La2Fe2N5 in P4/mmm, no. 123
functional: r2SCAN
shear modulus G: 83 GPa
E-modulus: 215 GPa

KLiSnAs2 in I-4m2, no. 119
functional: HSEsol
enthalpy of formation: -0.51 eV/atom